{"compound": "amorphous HfO2 with 6.7 OH per nm²", "system": "reaction HfCl4 → HfCl3* + Cl* at a full inhibitor layer of 1-hexyne (bound by BuCCH + OH* → C6H9* + H2O; 5.0 per nm²), less one molecule per cell,, 1.19 nm² cell", "method": "HSE06-D3(BJ)//r2SCAN+rVV10", "remark": "not checked against measurements; one patch of a glass that a learned potential made", "reaction energy (from the separated reactants to the adsorbed products) [eV]": -1.69}
{"compound": "TiN(100) (clean surface)", "system": "reaction [C2H5S]* + MoCl5 → Cl* + [C2H5S]MoCl4* at a full inhibitor layer of diethyl disulfide (bound by Et2S2 → 2 C2H5S*; 2.8 per nm²), less one molecule per cell,, 1.78 nm² cell", "method": "optB88-vdW//r2SCAN+rVV10", "remark": "not checked against measurements; in the adsorbed product the ligand only bridges to the surface", "reaction energy (from the separated reactants to the adsorbed products) [eV]": -3.48}
{"compound": "clean W(110) surface", "system": "reaction C4H10N* + H2 → BuNH2 + H* at a full inhibitor layer of butylamine (bound by BuNH2 → C4H10N* + ½ H2; 6.1 per nm²), 1.48 nm² cell", "method": "rev-vdW-DF2//r2SCAN+rVV10", "remark": "r2SCAN+rVV10 missed its lab check on layers' densities and losses", "reaction energy (from the separated reactants to the adsorbed products) [eV]": 0.30, "reaction energy (from the separated reactants to the separated products) [eV]": 0.43, "desorption energy of the gaseous product [eV]": 0.13}
{"compound": "a-SiO2 with an OH site density of 4.1 sites/nm²", "system": "reaction C2F3O2* + H2O → CF3COOH + OH* at a full inhibitor layer of CF3COOH (bound by CF3COOH + OH* → C2O2F3* + H2O; 3.4 per nm²), 1.45 nm² cell", "method": "r2SCAN+rVV10", "remark": "this method missed its lab check on layers' densities and losses; one patch of a glass that a learned potential made; the slab has a lower form", "reaction energy (from the separated reactants to the adsorbed products) [eV]": -0.44, "reaction energy (from the separated reactants to the separated products) [eV]": 0.40, "reaction energy (from the separated reactants to the separated products, with the surface annealed) [eV]": 0.01, "desorption energy of the gaseous product [eV]": 0.84}
{"compound": "bare Cu(111)", "system": "reaction Hf(NMe2)4 → Hf(NMe2)3* + NMe2* (Hf(NMe2)4 = tetrakis(dimethylamido)hafnium) at a full inhibitor layer of butanoic acid (bound by nPrCOOH → C4H7O2* + ½ H2; 6.1 per nm²), less one molecule per cell,, 1.48 nm² cell", "method": "rev-vdW-DF2//r2SCAN+rVV10", "remark": "not checked against measurements; a surface atom is drawn up, over an unknown barrier; the inhibitors move aside, over an unknown barrier", "reaction energy (from the separated reactants to the adsorbed products) [eV]": 2.29}